We ran DD-PBE0 on HSE06 geometries on Ti replacing Hf complexed with an O self-interstitial (Ti_Hf–O_i) in monoclinic HfO2 (space group P21/c, #14) (charge -1, spin 1/2, about C1 symmetry, nucleus: Hf with 7 O at 2.05 to 2.25 Å, 3.16 Å from the atom with the most spin) (remark: this charge is never the stable one; the isotropic part lacks core polarization) and found that its isotropic component of the ¹⁷⁷Hf hyperfine tensor is -10.4 MHz and its dipolar ¹⁷⁷Hf hyperfine coupling constant T (A∥ = a_iso + 2T) is -0.38 MHz. We ran DD-PBE0 on HSE06 geometries on F replacing O complexed with La replacing Hf (FO–LaHf) in ordered Hf0.5Zr0.5O2 (space group Pc, #7) (polar orthorhombic phase, Hf and Zr in alternate (001) planes, charge +1, spin 1/2, on the O site with 1 Hf and 2 Zr at a mean 2.11 Å, about C1 symmetry, nucleus: Hf with 7 O at 2.02 to 2.27 Å, 2.1 Å from the atom with the most spin) (remark: a lower, rearranged state exists; the isotropic part lacks core polarization) and found that its isotropic component of the ¹⁷⁷Hf hyperfine tensor is -24.2 MHz and its dipolar ¹⁷⁷Hf hyperfine coupling constant T (A∥ = a_iso + 2T) is -0.81 MHz. We ran PBEsol on HSE06 geometries on F on O's site next to Si on Hf's site in HfSiO4 (space group I41/amd) (charge 0, spin 1/2, about C1 symmetry, nucleus: Hf with 8 O at 2.05 to 2.30 Å, 3.17 Å from the atom with the most spin) (remark: the isotropic part lacks core polarization) and found that its isotropic component of the ¹⁷⁷Hf hyperfine tensor is 2.82 MHz and its dipolar ¹⁷⁷Hf hyperfine coupling constant T (A∥ = a_iso + 2T) is 0.19 MHz.